Computed values

- chalcopyrite cadmium germanium arsenide in No. 122, zirconium-for-cadmium substitution, on 1 of 8 sublattice sites: GGA-PBEsol (remark: doubtful: the moment doesn't fit the electron count, so bands are partly filled on this k-mesh) calculated energy of the lowest unoccupied state relative to the highest occupied state 0.000 eV
- zincblende titanium carbide in No. 216, neutral interstitial copper, periodic cell with 54 atoms: DFT-LDA calculated energy of the lowest unoccupied state relative to the highest occupied state 0.000 eV
- Ca4PrB3O10 in No. 8: HISS calculated energy of the lowest unoccupied state relative to the highest occupied state 6.182 eV, largest atomic spin magnetic moment 1.889 μ_B
- In2Ga3P4Sb in No. 8: WC calculated energy of the lowest unoccupied state relative to the highest occupied state 0.000 eV
- In2S2Te in I41md, P substituting for S, 1 in 12: HSE06 hybrid DFT calculated energy of the lowest unoccupied state relative to the highest occupied state 0.000 eV
- In3GaP3Sb in No. 38, neutral phosphorus on the gallium site, periodic cell with 32 atoms: DD-PBE0 calculated energy of the lowest unoccupied state relative to the highest occupied state 0.000 eV
- ordered In0.5Ga0.5Se in No. 187, lead-for-gallium substitution (next to 1 In and 3 Se), on 1 of 12 sublattice sites: HISS calculated energy of the lowest unoccupied state relative to the highest occupied state 0.289 eV, largest atomic spin magnetic moment 0.119 μ_B
- Ba4GeTeI2 in No. 10: TM calculated energy of the lowest unoccupied state relative to the highest occupied state 0.000 eV
- epsilon-indium monoselenide, iridium-for-indium substitution (site 2 of 2), on 1 of 16 sublattice sites: r2SCAN+D3(BJ) calculated energy of the lowest unoccupied state relative to the highest occupied state 0.000 eV
- ordered Hg0.4Zn0.6Se in No. 8, iron-for-zinc substitution (site 1 of 3), on 1 of 9 sublattice sites: DFT-LDA (remark: doubtful: the moment doesn't fit the electron count, so bands are partly filled on this k-mesh) calculated energy of the lowest unoccupied state relative to the highest occupied state 0.000 eV
- CaH2O2 in P-3m1, neutral H vacancy, 70-atom cell: DD-r2SCANH calculated energy of the lowest unoccupied state relative to the highest occupied state 6.388 eV, total spin moment ms of the cell 1 μ_B, largest atomic spin magnetic moment 0.755 μ_B
- ordered Hf0.8Ti0.2S2 in No. 164, neutral sulfur monovacancy (site 2 of 5), periodic cell with 45 atoms: B3LYP calculated energy of the lowest unoccupied state relative to the highest occupied state 0.721 eV, total spin moment ms of the cell 2 μ_B, largest atomic spin magnetic moment 0.544 μ_B
- Sr2CoNbO6 in Fm-3m, neutral Sr vacancy, 40-atom cell: GGA-PBEsol calculated energy of the lowest unoccupied state relative to the highest occupied state 0.000 eV
- Lu3Al5O12 in Ia-3d, Ti substituting for Lu, 1 in 12: r2SCAN meta-GGA calculated energy of the lowest unoccupied state relative to the highest occupied state 0.982 eV
- AsP in P21/m, Mg substituting for As, 1 in 16: HSE06+D3(BJ) calculated energy of the lowest unoccupied state relative to the highest occupied state 0.000 eV
- Ga8N7P in No. 8, neutral gallium monovacancy (site 2 of 6), periodic cell with 32 atoms: HSE06 hybrid DFT calculated energy of the lowest unoccupied state relative to the highest occupied state 0.000 eV, total spin moment ms of the cell 1 μ_B, largest atomic spin magnetic moment 0.205 μ_B